DFT results

Task: estimate the PBEsol on rescaled r2SCAN geometries result for an unsupported (111) film with a thickness of 0.73 nm, made of molybdenum (Im-3m) (8 atomic layers thick, top surface covered by an ordered hydrogen overlayer at 5.8 atoms nm⁻²) (remark: this method missed its lab check on elements' work functions).
Answer: work function (mean of the top and bottom faces) 4.13 eV

Task: estimate the ωB97M-V//ωB97X-D3(BJ) result for gaseous Sn(OH)(dmamp) (name: (1-dimethylamino-2-methyl-2-propoxo)(hydroxo)tin).
Answer: Sn 5p share of the extra electron's orbital in the rearranged anion 90 %, O 2p share of the extra electron's orbital in the rearranged anion 6 % and root-mean-square radius of the extra electron's orbital in the rearranged anion 2.2 Å

Task: estimate the r2SCAN meta-GGA result for a Zn atom (bonded to 4 O; 3.30 Å from the defect) at interstitial H (charge +1; as a hydroxyl; nearest metals Ga at 2.5 Å, Zn at 2.7 Å, In at 2.9 Å, Ga at 3.0 Å and In at 3.0 Å) in amorphous InGaZnO4 of low density (5.24 g/cm³) (remark: such values missed their lab check; a learned potential made the glass).
Answer: quadrupole coupling C_Q of ⁶⁷Zn -24.5 MHz and field-gradient asymmetry η 0.15

Q: What does binary-encounter-Bethe (BEB) theory on Hartree-Fock orbitals with an ωB97M-V threshold give for gaseous Ge(OH)(acac) (name: (acetylacetonato)(hydroxo)germanium) (remark: not checked against measurements)?
A: The peak total electron-impact ionization cross section is 18.2 Å² and the electron energy at the peak of the ionization cross section is 82 eV.